Simulation summary

- Be₂PbSnP₄ (I4̄), (001) surface: DFT (r2SCAN) surface formation energy 0.78 J/m2
- Ta₄SiC₂ (P6₃/mmc), (101̄2) surface: DFT (r2SCAN) surface formation energy 2.74 J/m2
- Bi2P4O13 (C2/c), (001) surface: DFT (r2SCAN) surface formation energy 0.32 J/m2
- MgAl₂S₄ (Pnma), (121) surface: DFT (r2SCAN) surface formation energy 0.62 J/m2
- ThReB₄ (Cmmm), (131) surface: r²SCAN+rVV10 surface formation energy 2.57 J/m2
- TiMoB₂ (Amm2), (001) surface: DFT (r2SCAN) surface formation energy 3.46 J/m2
- chalcopyrite CuInS2 (I-42d), (111) surface: r²SCAN+rVV10 (remark: may be polar) surface formation energy 0.77 J/m2
- Y₈Ni₈RuBi₇ (F4̄3m), (001) surface: DFT (r2SCAN) surface formation energy 1.09 J/m2
- Y15WAu16 (Fm-3m), (110) surface: DFT (r2SCAN) surface formation energy 1.07 J/m2
- Na₃HfNbSi₃O₁₂ (Cc), (100) surface: r²SCAN+rVV10 surface formation energy 1.16 J/m2
- HfTe3 (P21/m), (102) surface: vdW-DF-cx (remark: perhaps lowered by a distortion) surface formation energy 0.36 J/m2
- wolframite-type MnMoO₄ (P2/c), (010) surface: DFT (r2SCAN) surface formation energy 0.51 J/m2
- Ni₂Ga₃ (P3̄m1), (011̄1) surface, without spin polarization: DFT (r2SCAN) surface formation energy 1.37 J/m2
- cubic quadruple perovskite CdMn₇O₁₂, (211) surface: DFT (r2SCAN) surface formation energy 1.26 J/m2
- NaLa2RuO6 (P21/c), (001) surface: DFT (r2SCAN) (remark: may be polar) surface formation energy 1.29 J/m2
- ZnSiBi2 (I-42d), (100) surface: DFT (r2SCAN) surface formation energy 0.51 J/m2
- Ba₄Nb₂O₉ (P6₃/m), (101̄4) surface: DFT (r2SCAN) surface formation energy 0.70 J/m2
- ZnMnSi₂O₆ (C2/c), (010) surface: DFT (r2SCAN) surface formation energy 0.84 J/m2
- TiPt₂Cu (I4/mmm), (110) surface: r²SCAN+rVV10 surface formation energy 2.79 J/m2
- HfZn2Al (P4/mmm), (113) surface: DFT (PBEsol) surface formation energy 2.02 J/m2
- Ta4ZnB (P4/mcc), (102) surface: DFT (PBEsol) surface formation energy 3.01 J/m2
- wolframite-type NiMoO₄, (111) surface: DFT (r2SCAN) surface formation energy 0.76 J/m2
- CuTa₂S₄ (Pnma), (001) surface: r²SCAN+D4 surface formation energy 0.74 J/m2
- telluropalladinite (Pd₉Te₄), (001) surface: DFT (r2SCAN) surface formation energy 0.76 J/m2
- rock-salt NbC (Fm3̄m), (100) surface: DFT (r2SCAN) surface formation energy 1.54 J/m2; vs expt.: NbC (Fm-3m): mean surface energy = 2.35 J/m²
- Hg₃CdTe₄ (P4̄3m), (210) surface: DFT (r2SCAN) surface formation energy 0.18 J/m2
- Ti₁₀GeSb₆ (P3̄1m), (101̄0) surface: DFT (r2SCAN) surface formation energy 1.23 J/m2
- NbCoB₂ (Pnma), (112) surface: DFT (r2SCAN) surface formation energy 3.10 J/m2
- A15 Nb₃Ir, (221) surface: DFT (r2SCAN) surface formation energy 2.91 J/m2
- B2 LiTl, (100) surface: DFT (r2SCAN) surface formation energy 0.55 J/m2
- BiSb₃O₄Br₄ (Amm2), (111) surface: r²SCAN+rVV10 surface formation energy 0.40 J/m2
- Cu₂GeTeS₂ (Imm2), (010) surface: r²SCAN+rVV10 surface formation energy 0.57 J/m2